First-principles data

Compound, System, Functional, Remark, log10(k_Eyring/s⁻¹) per bond at 80 °C with 1 mol/L etchant
the aqueous oxidation of the Ge-H bond of GeH(GeH3)F-H (a cluster model of germanium) by peracetic acid, "3 further explicit waters, etchant at 1 mol/L, multistep oxidation", PBE0-D3(BJ)/SMD//B3LYP-D4, "this method missed its lab check; the change with temperature is unreliable; B3LYP-D4 and ωB97M-V disagree, so the saddle may be misplaced; ωB97M-V's barriers for Ge and SiGe are far above those from measured etch rates", -4.1